Calculated properties

iron(II) sulfide (FeS) [P4/nmm] by LDA (VWN) -> mean density of states in a window of roughly ±0.4 eV centred on E_F 0.598 states/eV per atom
CoCuGe2 [Pmn21] by DFT (PBE) -> mean density of states in a window of roughly ±0.4 eV centred on E_F 0.435 states/eV per atom
Co₃NiSi₈ [Pm3̄m], substitutional Cu on the Ni site (CuNi), 1 in 4 by DFT (PBEsol) (remark: doubtful) -> mean density of states in a window of roughly ±0.4 eV centred on E_F 0.276 states/eV per atom
pyrite palladium diselenide, substitutional Sb on the Se site (SbSe), 6.25% Sb by DFT (PBEsol) -> mean density of states in a window of roughly ±0.4 eV centred on E_F 0.549 states/eV per atom
fcc La [Fm-3m] by WC -> mean density of states in a window of roughly ±0.4 eV centred on E_F 1.705 states/eV per atom
ordered Hf₀.₁₂₅Zr₀.₈₇₅C [C2/m] by r2SCAN+rVV10 -> mean density of states in a window of roughly ±0.4 eV centred on E_F 0.138 states/eV per atom
MnNi₃Al₂ [P4/mmm] by DFT (PBEsol) -> mean density of states in a window of roughly ±0.4 eV centred on E_F 0.568 states/eV per atom, spin polarisation of the electronic states near the Fermi level -19.27 %, maximum local spin moment 3.351 μB
Sn2S2SeTe [P3m1], neutral Se vacancy, 24-atom cell by PBE+D3(BJ) -> mean density of states in a window of roughly ±0.4 eV centred on E_F 0.297 states/eV per atom
TlAl [R3̄m] by DFT (PBE) -> mean density of states in a window of roughly ±0.4 eV centred on E_F 0.474 states/eV per atom
WIrO₄ [P2₁/c] by DFT (PBEsol) -> mean density of states in a window of roughly ±0.4 eV centred on E_F 0.410 states/eV per atom
Zr₃CN₂ [P3̄m1] by DFT (r2SCAN) -> mean density of states in a window of roughly ±0.4 eV centred on E_F 0.283 states/eV per atom
NiAs-type zirconium monotelluride [P6₃/mmc], (112̄0) facet, 3.7 Å film by DFT (LDA) -> mean density of states in a window of roughly ±0.4 eV centred on E_F 1.234 states/eV per atom
Ga₄As₃N [P4̄3m], substitutional Ge on the As site (GeAs), 1 in 12 by DFT (LDA) -> mean density of states in a window of roughly ±0.4 eV centred on E_F 0.175 states/eV per atom
HfTi₂N₃ [I4/mmm], neutral N self-interstitial (Nᵢ), 30-atom cell by DFT (PBE) -> mean density of states in a window of roughly ±0.4 eV centred on E_F 0.334 states/eV per atom
ZrTiBr₃Cl₃ [P31m], neutral Br vacancy defect (VBr), 24-atom cell by PBE+D3(BJ) -> mean density of states in a window of roughly ±0.4 eV centred on E_F 0.445 states/eV per atom, spin polarisation of the electronic states near the Fermi level 58.48 %, net spin magnetization integrated over the cell 2.434 μB, maximum local spin moment 0.802 μB
NiAgCu₂ [P2₁/m], substitutional Li on the Cu site (LiCu) (next to 9 Cu and 3 Ni), 6.25% Li by DFT (PBEsol) -> mean density of states in a window of roughly ±0.4 eV centred on E_F 0.585 states/eV per atom
Fe3Co2Al [P4/mmm] by r2SCAN+rVV10 -> mean density of states in a window of roughly ±0.4 eV centred on E_F 0.631 states/eV per atom, spin polarisation of the electronic states near the Fermi level -56.49 %, maximum local spin moment 2.950 μB
IrRh2Al3 [C2/m] by TPSS (remark: doubtful) -> mean density of states in a window of roughly ±0.4 eV centred on E_F 0.274 states/eV per atom
Nb₆PbSn [Pm3̄], substitutional Mg on the Sn site (MgSn), 1 in 4 by optB88-vdW (remark: doubtful: the average over energy may be far from the value at the Fermi level itself, and can even change the other way) -> mean density of states in a window of roughly ±0.4 eV centred on E_F 1.137 states/eV per atom
Hf₂TiNbN₄ [P2/m] by DFT (r2SCAN) -> mean density of states in a window of roughly ±0.4 eV centred on E_F 0.364 states/eV per atom
Ga₂SbBi [R3m], substitutional Te on the Bi site (TeBi), 14.3% Te by DFT (r2SCAN) -> mean density of states in a window of roughly ±0.4 eV centred on E_F 0.126 states/eV per atom
Hf4C3N [R-3m], Cl substituting for C (site 2 of 2), 1 in 12 by optB88-vdW -> mean density of states in a window of roughly ±0.4 eV centred on E_F 0.235 states/eV per atom
C15 HfFe2 [Fd-3m], Zr substituting for Hf, 12.5% Zr by DFT (LDA) -> mean density of states in a window of roughly ±0.4 eV centred on E_F 0.960 states/eV per atom, spin polarisation of the electronic states near the Fermi level -10.08 %, net spin magnetization integrated over the cell 24.53 μB, maximum local spin moment 1.724 μB
Mo5B2Si [Fmmm] by DFT (PBE) -> mean density of states in a window of roughly ±0.4 eV centred on E_F 0.609 states/eV per atom
perovskite MgCNi₃, substitutional B on the C site (BC), 1 in 8 by DFT (PBEsol) (remark: doubtful) -> mean density of states in a window of roughly ±0.4 eV centred on E_F 0.661 states/eV per atom
ZrNbB₄ [Pmmm] by DFT (PBE) -> mean density of states in a window of roughly ±0.4 eV centred on E_F 0.262 states/eV per atom, highest Gamma-point phonon wavenumber of the calculated cell 798.1 cm-1, ΔH_mix relative to ZrB₂ (P6/mmm) and NbB₂ (P6/mmm) 2.563 meV per atom
Nb₄CN₃ [P3̄m1], neutral C vacancy defect (VC), 32-atom cell by DFT (PBEsol) -> mean density of states in a window of roughly ±0.4 eV centred on E_F 0.327 states/eV per atom
Pt₃CuAl₄ [R3], substitutional Sn on the Al site (SnAl) (next to 1 Cu and 6 Pt), 6.25% Sn by DFT (PBEsol) -> mean density of states in a window of roughly ±0.4 eV centred on E_F 0.245 states/eV per atom
HfPd2 [I4/mmm] by DFT (PBE) -> mean density of states in a window of roughly ±0.4 eV centred on E_F 0.540 states/eV per atom
TiNbRh₅Cu₂Al₅ [P4mm] by DFT (r2SCAN) -> mean density of states in a window of roughly ±0.4 eV centred on E_F 0.428 states/eV per atom
Fe₂Co₂PtNi₃ [P4mm], substitutional Zn on the Co site (ZnCo), 1 in 8 by DFT (PBE) -> mean density of states in a window of roughly ±0.4 eV centred on E_F 0.847 states/eV per atom, spin polarisation of the electronic states near the Fermi level -51.58 %, net spin magnetization integrated over the cell 42.99 μB, maximum local spin moment 2.939 μB
LiC₆ [Cmmm], substitutional O on the C site (OC), 1 in 24 by DFT (r2SCAN) -> mean density of states in a window of roughly ±0.4 eV centred on E_F 0.101 states/eV per atom